Compound, Functional, Result
O2 on pristine Mo(110), the mean of r2SCAN and BEEF-vdW, O2 dissociation energy barrier ΔE‡ 0.00 eV; energy change on dissociative chemisorption of O2 -8.25 eV; work function before O2 adsorption 4.71 eV
substitutional In on Si site 3 (1 Ti and 4 Si neighbors) in layer 2 of the a-Ti0.62Si0.38/Si interface (sample 2), HSE06+SOC, segregation energy relative to the bulk -1.01 eV; electron SBH shift 0.219 eV
"sample 1 of the contact of amorphous Ti0.50Si0.50 on silicon with Si replaced by Ga at plane 3, site 1 (4 Si neighbours)", r²SCAN, dopant-induced volume change ΔV -0.186 Å3; energy left over after taking out the dopant atom 0.00052 eV; magnitude of the residual volume change after removing the dopant 0.059 Å3
"a (10-11) grain boundary in Ru with C in hole 1 and O in hole 3, in a 2-fold cell", PET-MAD (a learned potential), segregation energy per point defect -0.0719 eV; boundary energy γ 0.311 J m-2; excess free volume 0.673 Å
2-fold supercell of the Σ3(112) tungsten grain boundary with phosphorus in interstice 1 and chlorine replacing the host atom at the spacious site, PET-MAD (a learned potential), segregation energy per point defect -1.08 eV; excess free volume 1.40 Å
oxygen on a monolayer of Mg on Pt(111) at +6% strain, PET-MAD (a learned potential), adsorption energy of atomic oxygen at 1/4 monolayer coverage -5.24 eV; differential Ead of O (θ from 1/4 to 1/2 ML) -4.92 eV; O adsorption energy (θ = 1/2 → 1 ML) -3.24 eV; perpendicular O vibrational frequency at 1/4 ML 411 cm-1
"a Σ11(113) grain boundary in Ir with H in hole 1 and H in hole 2 and F for its roomy atom and Si for its tight atom, in a 2-fold cell", PET-MAD (a learned potential), segregation energy per point defect -0.611 eV; boundary energy γ -1.14 J m-2; excess free volume 1.48 Å
Σ9(221) boundary in copper with carbon occupying interstice 3 in a simulation cell 2 times the base size, r²SCAN, segregation energy per point defect -0.652 eV; boundary energy γ 0.594 J m-2; excess free volume 0.334 Å; specific grain boundary resistance 0.3724 fΩ m²
"Se for Ge in plane 1 (site 3, with 2 Ti and 4 Ge as neighbours) at a contact of amorphous Ti0.50Ge0.50 on Ge, sample 2", "PET-MAD (a learned potential, unrelaxed)", segregation energy relative to the bulk -1.46 eV
"Si hopping along O-Si⁴⁺-O at a Si(110)/SiO2 interface, model B (around 9: Si-O-Si 130° and 122°)", PET-MAD (a learned potential), formation energy (reference: atom in c-Si) 3.74 eV; total-energy change for the migration step -1.29 eV
the insertion of AlF into H3Si-GeH3, "OrbMol (a learned potential, on PBE0 structures)", insertion barrier relative to separated reactants 138.92 kJ/mol; ΔE of reaction -52.21 kJ/mol; S–T gap of the attacking species 70.23 kJ/mol
a Σ13(134) grain boundary in Cu with S in hole 1 and O in hole 2 and O for its roomy atom, PET-MAD (a learned potential), segregation energy per point defect -0.951 eV; boundary energy γ -0.49 J m-2; excess free volume 1.27 Å